First-principles data

Calculations on orthorhombic Ag2ScF5 [Immm, #71] (at p = 6 GPa) with DFT-HSE06 yield an a-axis lattice constant of 3.989 Å, a unit cell dimension b of 5.551 Å, a unit-cell parameter c of 9.935 Å, a density ρ of 5.369 g/cm³ and a ⟨dNN⟩ of 2.094 Å.
In experiments on unstrained NbSe2 (1T, P-3m1), a = 3.53, c = 6.29 Å. In experiments on unstrained NbSe2 (2H, P63/mmc), the density is 6.3 g/cm³. Calculations on 1T-NbSe2 [P-3m1] (-0.75% uniaxial strain along [1-100]) with rVV10 yield an a-axis lattice constant of 3.506 Å, a unit-cell parameter c of 6.340 Å, a density ρ of 6.143 g/cm³, a ⟨dNN⟩ of 2.637 Å, a minimum distance from Se to its nearest neighbors of 2.637 Å and a distance from Se to its farthest first-shell neighbor of 2.640 Å.
With DFT-HSE06, we obtain for Ga3AlN4 [Cm] an a-axis lattice constant of 11.27 Å, a unit cell dimension b of 3.133 Å, a unit-cell parameter c of 5.422 Å, a density ρ of 5.135 g/cm³, a ⟨dNN⟩ of 1.736 Å and a lattice parameter β (conventional cell) of 99.15 deg.
Calculations on WMo3S6Te2 [P3m1] (+2.4% biaxial strain in the (0001) plane) with r2SCAN+rVV10 yield an a-axis lattice constant of 3.337 Å, a unit-cell parameter c of 25.60 Å, a density ρ of 6.185 g/cm³, a ⟨dNN⟩ of 2.483 Å, a minimum distance from S to its nearest neighbors of 2.426 Å and a distance from S to its farthest first-shell neighbor of 2.446 Å.